Computed values

According to PET-MAD-S 1.6 (machine-learned potential), tetragonal magnesium zinc oxide MgZn4O5 (I-4m2) (remark: without LO-TO splitting) has a highest Γ-point phonon frequency of 622 1/cm.

According to DFT-r2SCAN, hexagonal iron boride FeB (P-6m2) (remark: without LO-TO splitting) has a highest Γ-point phonon frequency of 634 1/cm.

According to MACE-MPA-0 (machine-learned potential), tetragonal Co-Ni compound CoNi5 (P4/mmm) (remark: without LO-TO splitting) has a highest Γ-point phonon frequency of 265 1/cm.

At the PET-OMat-S (machine-learned potential) level, CoNiCuSn2 (P3m1) (on the lattice of CoNiCuAl2) (remark: without LO-TO splitting) shows a highest Γ-point phonon frequency of 363 1/cm.

At the PET-MAD-S 1.6 (machine-learned potential) level, orthorhombic hafnium zirconium tungsten nitride Hf2ZrWN4 (Pmm2) (remark: without LO-TO splitting) shows a highest Γ-point phonon frequency of 662 1/cm.

According to DFT-PBEsol, CoW (Pm-3m) (on the lattice of CoFe) (remark: doubtful: the cells may be in different spin or electronic states, so their differences needn't come from the stated change; without LO-TO splitting) has a highest Γ-point phonon frequency of 180 1/cm.

At the rVV10 level, monoclinic lithium mercury iodide LiHgI3 (C2/m) (remark: without LO-TO splitting) shows a highest Γ-point phonon frequency of 242 1/cm.

At the DFT-PBEsol level, rhombohedral LiLuC2O6 (R-3) (+2.4% uniaxial deformation along [0001], cell otherwise fixed) (remark: without LO-TO splitting) shows a highest Γ-point phonon frequency of 1427 1/cm.

At the DFT-PBEsol level, YSc2Ni3 (P4/mmm) (remark: without LO-TO splitting) shows a highest Γ-point phonon frequency of 271 1/cm.

At the DFT-PBEsol level, tetragonal BiCuSeO (P4/nmm) (at p = 6 GPa) (remark: without LO-TO splitting) shows a highest Γ-point phonon frequency of 443 1/cm.

At the SevenNet-l3i5 (machine-learned potential) level, orthorhombic MgPb2S2Se (Immm) (remark: without LO-TO splitting) shows a highest Γ-point phonon frequency of 206 1/cm.

According to DFT-HSE06, Y4Al2O (I4/mmm) (remark: without LO-TO splitting) has a highest Γ-point phonon frequency of 438 1/cm.